Calculated properties

| formula | system | theory | remark | mean cation Bader charge in cation layer 1 (counted from the surface, mean of both faces) [e] | mean cation Bader charge in cation layer 2 (counted from the surface, mean of both faces) [e] | mean cation Bader charge in cation layer 3 (counted from the surface, mean of both faces) [e] |
|---|---|---|---|---|---|---|
| freestanding (1̄11)-oriented monoclinic Hf₀.₅Zr₀.₅O₂ (P21/c) thin film with a thickness of 5 cation layers | Hf/Zr in alternate layers, double-sided adsorption, 3 HCl per side, cell area 44 Å² | r2SCAN+rVV10 | not checked against measurements | 2.64 | 2.66 | 2.67 |
| freestanding (100)-oriented monoclinic ZrO₂ (P21/c) thin film with a thickness of 6 cation layers | HCl uptake: 1 per 28 Å² per face | r2SCAN+rVV10 | not checked against measurements | 2.62 | 2.67 | 2.67 |